Computed values

| crystal | system | functional | remark | (+/-) level's depth below the conduction band minimum [eV] |
|---|---|---|---|---|
| Cl_O defect in a-In-Ga-Zn-O with a cation ratio of In:Ga:Zn = 5:1:3 | at an O site originally bonded to Ga at 1.79 Å, Zn at 1.88 Å, In at 2.10 Å | HISS | a learned potential made the glass; not checked against measurements; one site in one model | -0.76 |